Simulation summary

crystal	space group	theory	remark	result	experiment
anorthite (Al₂CaSi₂O₈)	P1̄, No. 2	DFT-r2SCAN	-	electronic permittivity 2.53; ionic permittivity 4.71; refractive index 1.59; birefringence 0.017; reflectance below the gap 0.052; electronic polarisability 13.5 Å³ per formula unit	refractive index 1.58 (anorthite, triclinic, at 589 nm), size of the birefringence 0.013 (anorthite, single crystal, at 589 nm)
BaS₂O₇	P1̄, No. 2	DFT-HSE06	-	electronic permittivity 2.08; refractive index 1.44; birefringence 0.021; reflectance below the gap 0.033; electronic polarisability 12.0 Å³ per formula unit	-
CaYF5	C2/c	DFT-r2SCAN	has imaginary modes	electronic permittivity 2.39; refractive index 1.55; birefringence 0.031; reflectance below the gap 0.046; electronic polarisability 6.69 Å³ per formula unit; highest polar longitudinal frequency 524 cm-1	-
Sr2WO5	Cmcm	DFT-HSE06	-	electronic permittivity 3.50; refractive index 1.87; birefringence 0.121; reflectance below the gap 0.092; electronic polarisability 14.5 Å³ per formula unit	-
ScRhTe	F-43m	DFT-HSE06	-	electronic permittivity 13.6; refractive index 3.68; birefringence 0.000; reflectance below the gap 0.328; electronic polarisability 11.9 Å³ per formula unit	-
CuS₂O₅	C2/c, No. 15	DFT-HSE06	-	electronic permittivity 3.15; refractive index 1.77; birefringence 0.187; reflectance below the gap 0.078; electronic polarisability 10.7 Å³ per formula unit	-
MoFeLaCaO₆	Pc, No. 7	r²SCAN+U and HSE06	-	electronic permittivity 6.64; ionic permittivity 24.1; refractive index 2.58; birefringence 0.163; reflectance below the gap 0.194; electronic polarisability 19.0 Å³ per formula unit	-
NbBa₂N₃	C2/c, No. 15	DFT-r2SCAN	-	electronic permittivity 5.92; ionic permittivity 13.2; refractive index 2.43; birefringence 0.074; reflectance below the gap 0.174; electronic polarisability 18.0 Å³ per formula unit	-
Al₄CdP₄Se	R3m, No. 160	DFT-HSE06	-	electronic permittivity 7.07; refractive index 2.66; birefringence 0.058; reflectance below the gap 0.205; electronic polarisability 34.9 Å³ per formula unit	-
NbMgF₆	C2/m, No. 12	r²SCAN and HSE06	-	electronic permittivity 2.05; ionic permittivity 3.48; refractive index 1.43; birefringence 0.010; reflectance below the gap 0.032; electronic polarisability 7.18 Å³ per formula unit	-
kotoite-type Ni₃B₂O₆	-	r²SCAN+U and HSE06	-	electronic permittivity 3.61; ionic permittivity 3.68; refractive index 1.90; birefringence 0.056; reflectance below the gap 0.096; electronic polarisability 11.1 Å³ per formula unit	-
GeSiO₄	I4̄, No. 82	DFT-HSE06	-	electronic permittivity 2.31; refractive index 1.52; birefringence 0.007; reflectance below the gap 0.043; electronic polarisability 6.67 Å³ per formula unit	-
MoO₈P₂	C2/m, No. 12	DFT-HSE06	-	electronic permittivity 3.52; refractive index 1.88; birefringence 0.254; reflectance below the gap 0.093; electronic polarisability 14.4 Å³ per formula unit	-
SnMgO₃	I4/mcm, No. 140	DFT-r2SCAN	has imaginary modes	electronic permittivity 3.79; refractive index 1.95; birefringence 0.023; reflectance below the gap 0.103; electronic polarisability 6.77 Å³ per formula unit; highest polar longitudinal frequency 963 cm-1	-
GaMnNd₃S₇	P6₃, No. 173	r²SCAN and HSE06	-	electronic permittivity 6.46; ionic permittivity 10.2; refractive index 2.54; birefringence 0.032; reflectance below the gap 0.190; electronic polarisability 41.2 Å³ per formula unit	-
InGeF₇	P2₁, No. 4	DFT-r2SCAN	-	electronic permittivity 2.31; ionic permittivity 5.37; refractive index 1.52; birefringence 0.011; reflectance below the gap 0.042; electronic polarisability 7.95 Å³ per formula unit	-